Calculated properties

At the rev-vdW-DF2 level, the band of the Hf-O stretch of O bonded to Hf and Zn (mixed with the Zn-O stretch of O bonded to Hf and Zn; Si-O stretch of OH bonded to Si; one mode per cell) at the reacting site after the step Zn-O-H* + HfCl4 → Zn-O-HfCl3* + HCl (earlier: ZnMe2 binds at O-H and loses Me as CH4, then H2O replaces the grafted group's Me with OH, releasing CH4) on α-cristobalite SiO2(101) with 4.9 single silanols per nm² (1.6 nm² cell) (remark: not checked against measurements; the product may have lower forms) shows an infrared band strength per cell for out-of-plane polarisation of 73 km/mol.
At the BEEF-vdW on rev-vdW-DF2 geometries level, an ordered monolayer of the phosphonic acid C11H26NO3P (R-PO(OH)2 → RPO3H* + H*, R = 11-aminoundecyl, H* on a surface anion) on unmodified HfO2(001) in the monoclinic phase (remark: not checked against measurements; the surface may rebuild to a lower form; a small difference, which magnifies errors; at one density or more, protons moved, so the layer isn't quite the equation's product; at one density or more, includes a rearrangement of the surface) shows a reaction energy ΔEr per molecule inserted into the monolayer (from 2.53 to 3.79 molecules/nm², negative if downhill) of -2.9 eV.
According to r²SCAN on HSE06 geometries, Pd on Si's site in β-Si3N4 (P63/m) (charge -2, spin 1, about Cs symmetry, nucleus: N with 2 Si at 1.66 Å and 1 Pd at 2.05 Å, 2.05 Å from the atom with the most spin) (remark: in a test radical the isotropic part was over 25% off the all-electron value) has an a_iso(¹⁴N) of 23.3 MHz and a ¹⁴N anisotropic hyperfine constant b (A∥ = a + 2b) of 3.26 MHz.
According to HSE06, lanthanum on the tin site in ordered inverse spinel Zn2SnO4 (P4122) (remark: the carriers may be the host's own; a charge may not be stable; not checked against measurements) has a highest stable charge q of 1 e.
According to r2SCAN, an O atom (bonded to 3 Ga; 3.79 Å from the defect) at interstitial H (charge +1; as a hydroxyl; nearest metals Ga at 2.4 Å, Ga at 2.5 Å, Ga at 2.7 Å, Ga at 2.7 Å and In at 3.5 Å) in amorphous In-Ga oxide (In:Ga = 1:5) (remark: not checked against measurements; a learned potential made the glass; includes a lasting rearrangement of the glass; without the cell's charged background, about 0.2 eV higher per unit of positive charge; with the core hole its sign may differ) has an O 1s XPS binding energy shift (initial-state approximation) referenced to the mean of all O sites in the defect-free film of -0.18 eV and a ΔEB(O 1s, initial state) with respect to the same site in the defect-free cell of -0.01 eV.
According to a mean-field microkinetic model on RPBE//rev-vdW-DF2 (worse than guessing on published processes), thermal atomic layer deposition of NiAl on the aluminum-terminated (100) surface of NiAl from Ni(N,N'-diisopropylacetamidinate)2 followed by Al(C2H5)3 (doses: 10 Pa for 2 s then 100 Pa for 10 s, with 5 s purges, iPr-amd: N,N'-diisopropylacetamidinate) (remark: this model missed its lab check; the model has no sink for the precursor's carbon, so any that stays limits growth; no growth of NiAl, with solid Al4C3 favoured; that may be false, as this functional puts deposition too far uphill; the co-reactant alone keeps depositing its own metal) has a net areal density of Al atoms added per cycle at 200 °C of 0.50 atoms/nm² and a net areal density of Ni atoms added per cycle at 200 °C of 0.00 atoms/nm².
According to optB88-vdW//rev-vdW-DF2, the loss of one H atom from adsorbed SiH4 to the Mo(110) surface, leaving SiH3* and H*, at an iodine precoverage of 6.2 atoms per nm² (1.12 nm² cell) (remark: not checked against measurements; the layer rearranges into a higher form than its reference, and a lower one may exist; it may split as it lands; an adsorbed state may be short-lived) has a surface reaction energy ΔE, each adsorbate in its own cell of -1.06 eV.
According to HSE06 on r²SCAN geometries, an O atom (bonded to 3 In and 1 Zn; to 4 In and 1 Zn without the defect; 2.49 Å from the defect) at an O vacancy (charge +2; the missing O was bonded to 3 In and 1 Zn; nearest metals In at 2.0 Å, Zn at 2.4 Å, In at 2.5 Å, In at 2.6 Å and Zn at 3.2 Å) in amorphous ternary oxide containing indium and zinc in a mole ratio of 2 to 1 (remark: such values missed their lab check; a learned potential made the glass) has a ¹⁷O NMR quadrupolar coupling parameter C_Q of -2.00 MHz.
At the ωB97X-D3(BJ) level, the product complex of the gas-phase ligand exchange Nb(C2H5)F4 + Zn(C2H5)2 → Nb(C2H5)2F3 + Zn(C2H5)F (singlet) shows a d(Nb–F) for the bond broken by the reaction of 2.14 Å, a Mayer bond order of the Nb–F bond broken in the reaction of 0.37, a d(Zn–C) for the bond broken by the reaction of 4.56 Å, a Mayer bond order of the Zn–C bond broken in the reaction of 0.00, a d(Nb–C) for the bond formed by the reaction of 2.17 Å and a MBO of the Nb–C bond that forms in the reaction of 1.07.
At the r²SCAN+rVV10 level, a neutral N atom on Si's site in hydrogen-covered Si(001) (2×1 reconstruction, lateral strain −3.0%) (2.22 nm² cell) shows a change in the cell's outward dipole (with N in the top atomic layer, without that site's H, from the slab with N in the ninth atomic layer) of 0.00 e Å.
According to r²SCAN ΔSCF on HSE06 geometries, an O atom (bonded to 3 Al at 1.76 to 1.89 Å; 2.3 Å from the defect's centre; 1.9 Å into the amorphous Al2O3 from the interface) at an O vacancy (charge 0; 0.1 Å into the amorphous Al2O3 from the interface) in a stack of non-crystalline HfO2 layer over a non-crystalline Al2O3 underlayer (remark: atoms' shifts narrowly missed their lab check; one small model of the interface; a lower structure may be missing) has an O 1s binding energy shift relative to the average inside the defect-free amorphous Al2O3 of -0.22 eV.
According to HSE06, N on O's site next to Si on Hf's site in HfSiO4 (I41/amd) (in its lowest form at each charge) (remark: not checked against measurements) has an algebraically smallest eigenvalue of Pij, the elastic dipole tensor, in the +1 charge state with EF at the valence-band edge (positive if the crystal expands) of -17.9 eV, a second-largest principal value of the elastic dipole tensor Pij at q = +1 with the Fermi level at the valence band edge (positive sign for expansion) of -14.9 eV and a highest principal component of the elastic dipole tensor, P_max (charge state +1, Fermi level at the valence band maximum, positive for expansion of the host) of 0.0 eV.
According to LAK on r²SCAN geometries, an O atom (bonded to 1 Ga and 3 Zn; to 1 Ga and 2 Zn without the defect; 2.84 Å from the defect) at interstitial H (charge -1; as a hydroxyl; nearest metals Zn at 2.3 Å, Zn at 2.4 Å, Zn at 2.6 Å, Ga at 2.6 Å and Zn at 2.6 Å) in amorphous ternary oxide containing gallium and zinc in a mole ratio of 1 to 5 (remark: such values missed their lab check; a learned potential made the glass; metals trap two of the electrons, and in HSE06 such forms are almost never as stable as charge +1; includes a lasting rearrangement of the glass) has a ¹⁷O NMR quadrupolar coupling parameter C_Q of 2.79 MHz.
At the PBEsol level, polar orthorhombic (Pca21) Hf0.5Zr0.5O2 with Zn on 3.12% of the cation sites and compensating vacancies on 1.56% of the O sites ((001) film at 0% biaxial strain, one quasi-random Zr16Hf15ZnO63 cell, lowest unconstrained path found for polarization reversal in 32 formula units) (remark: not checked against measurements; the path passes a structure below both polar states) shows a switching barrier Eb of 32.1 meV per formula unit.
According to r²SCAN molecular dynamics, the recoil ejection of H from the surface of AlN(10-10) terminated by one F per surface Al atom and one H per surface N atom (kick along the outward normal to the H atom, which has 1 H-N bond to the surface and lies 0.64 Å below the highest atom, 0.93 nm² cell at 0 K) (remark: not checked against measurements; from the kinematics of one elastic head-on hit from behind, so not a sputtering threshold) has a minimum incident He ion energy to reach the recoil threshold of 8.34 eV, a minimum incident Ne ion energy to reach the recoil threshold of 29.6 eV, a minimum incident Ar ion energy to reach the recoil threshold of 55.9 eV, a minimum incident Kr ion energy to reach the recoil threshold of 114 eV, a minimum incident Xe ion energy to reach the recoil threshold of 177 eV and an electron beam energy at the knock-on threshold of 2.46 keV.
According to ωB97M-V//ωB97X-D3(BJ), the gas-phase protolysis TaBr3Cl2 + HCl → TaBr2Cl3 + HBr (remark: this method missed its lab check on activation energies) has an enthalpic barrier at 298 K from infinitely separated reactants along the singlet reaction path of 16.5 kJ/mol.